K adatom on porous free-standing graphene lacking one six-atom ring, the 6 dangling-bond edge atoms each capped by one H
functional: HSE06+rVV10 on r2SCAN+rVV10 geometries
remark: not checked against measurements
through-plane migration barrier across the sheet from the landing site: 2.03 eV

one Ir atom on defect-free freestanding single-layer 1H-WSe2
functional: rev-vdW-DF2 on r2SCAN+rVV10 geometries
remark: not checked against measurements; a trap on the path costs more to leave
through-plane migration barrier across the sheet from the landing site: 1.36 eV

single Ni adatom on a free-standing pristine 1T-HfS2 monolayer
functional: RPBE on r2SCAN+rVV10 geometries
remark: not checked against measurements
through-plane migration barrier across the sheet from the landing site: 2.50 eV

one Zr atom on free-standing pristine monolayer 1H-MoS2
functional: HSE06+rVV10 on r2SCAN+rVV10 geometries
remark: not checked against measurements; a trap on the path costs more to leave
through-plane migration barrier across the sheet from the landing site: 1.94 eV

one Mg atom on a substrate-free 1T-TiS2 single layer with an isolated S vacancy in the upper atomic plane of S
functional: HSE06+rVV10 on r2SCAN+rVV10 geometries
remark: not checked against measurements; a trap on the path costs more to leave; assumes that the spin changes freely
ΔE‡ for downward passage through the sheet, relative to the landing site on the upper face: 1.53 eV
activation energy for passing through the sheet from below, starting from the landing site: 2.12 eV

single Y atom on freestanding graphene with a V3 defect
functional: RPBE on r2SCAN+rVV10 geometries
remark: not checked against measurements; leaving the opening costs more
through-plane migration barrier across the sheet from the landing site: 0.74 eV

one K atom on free-standing monolayer 1T-PtSe2 with two Se vacancies, one in each face and as close as they can be
functional: HSE06+rVV10 on r2SCAN+rVV10 geometries
remark: not checked against measurements
through-plane migration barrier across the sheet from the landing site: 2.41 eV

Ru single atom + 2 V_Se2 (adjacent columns) in free-standing 1H-MoSe2 monolayer
functional: HSE06+rVV10 on r2SCAN+rVV10 geometries
remark: not checked against measurements; a trap on the path costs more to leave; leaving the opening costs more
through-plane migration barrier across the sheet from the landing site: 1.08 eV

one Mn atom on free-standing pristine monolayer 1H-MoTe2
functional: RPBE on r2SCAN+rVV10 geometries
remark: not checked against measurements; a trap on the path costs more to leave
through-plane migration barrier across the sheet from the landing site: 0.82 eV

Ca adatom on free-standing 1H-WS2 monolayer with a WS_3 vacancy cut from the upper face, one W removed with three of its S neighbours
functional: RPBE on r2SCAN+rVV10 geometries
remark: not checked against measurements; leaving the opening costs more
ΔE‡ for downward passage through the sheet, relative to the landing site on the upper face: 1.18 eV
activation energy for passing through the sheet from below, starting from the landing site: 1.09 eV

single Sn atom on free-standing monolayer 1H-MoS2 with one S of the top layer substituted by O
functional: rev-vdW-DF2 on r2SCAN+rVV10 geometries
remark: not checked against measurements; assumes that the spin changes freely
ΔE‡ for downward passage through the sheet, relative to the landing site on the upper face: 5.94 eV
activation energy for passing through the sheet from below, starting from the landing site: 5.72 eV

single Pd atom on free-standing ML 1H-WSe2 with an in-plane Se divacancy, both vacancies in the top face at adjacent sites
functional: rev-vdW-DF2 on r2SCAN+rVV10 geometries
remark: not checked against measurements
ΔE‡ for downward passage through the sheet, relative to the landing site on the upper face: 4.35 eV
activation energy for passing through the sheet from below, starting from the landing site: 2.11 eV

single Sr atom on free-standing graphene with an O-doped divacancy (4 rim C atoms replaced by O)
functional: RPBE on r2SCAN+rVV10 geometries
remark: not checked against measurements; the highest hop lies on one face, not in the crossing
through-plane migration barrier across the sheet from the landing site: 1.72 eV

one Sn atom on free-standing pristine monolayer 1H-TaS2
functional: rev-vdW-DF2
remark: not checked against measurements
through-plane migration barrier across the sheet from the landing site: 5.87 eV

single Ta atom on free-standing monolayer 1H-WS2 with one S of the top layer substituted by O
functional: rev-vdW-DF2 on r2SCAN+rVV10 geometries
remark: not checked against measurements; a trap on the path costs more to leave; from below, a trap on the path costs more to leave
ΔE‡ for downward passage through the sheet, relative to the landing site on the upper face: 3.09 eV
activation energy for passing through the sheet from below, starting from the landing site: 1.65 eV

single W atom on suspended 1H-MoS2 monolayer with a nearest opposite-face pair of S vacancies at 6% biaxial tension
functional: HSE06+rVV10 on r2SCAN+rVV10 geometries
remark: not checked against measurements
through-plane migration barrier across the sheet from the landing site: 1.26 eV